| Compound | Symmetry | System | Theory | Result |
|---|---|---|---|---|
| BiLa$_{2}$N | P4/nmm | - | AM05 | density of states within about 0.2 eV of the Fermi level 0.141 states/eV per atom |
| full-Heusler AlFe$_{2}$V | - | -1% biaxial strain in the (001) plane | SCAN | computed smallest direct gap 0.549 eV |
| Hf$_{3}$MgPt$_{2}$ | P4/mmm | - | HSE12s | computed band gap 0.00 eV |
| AgNCO | P-1 | - | r²SCAN+D3(BJ) | volume 14.8 Å³/atom |